Simulation summary

Ca₄SrBa in F4̄3m; r²SCAN; compression modulus: 15 GPa
SnMgTe₂ in P3m1; r2SCAN+rVV10; compression modulus: 36 GPa
GaSc₂Ge in Amm2; r²SCAN; compression modulus: 92 GPa
Au₂Pd₉Cr in P4/mmm; r²SCAN; compression modulus: 174 GPa
Zn2GaCr3Se8 in R-3m; r²SCAN; compression modulus: 76 GPa
Y2CuN in Cmcm; r²SCAN; compression modulus: 99 GPa
Ga₂CaSb₂ in R3̄m; r2SCAN+rVV10; compression modulus: 50 GPa
CuBa₂O₂Se in P4/mmm; r²SCAN; compression modulus: 69 GPa
TiYN₂ in R3̄m; r²SCAN; compression modulus: 221 GPa
Au₅K in P6/mmm; r²SCAN; compression modulus: 92 GPa
brownmillerite GaMnCa₂O₅ in Ima2; r2SCAN+U; compression modulus: 136 GPa
C5H14Cl4N3Sb in P-1; r2SCAN+rVV10; compression modulus: 12 GPa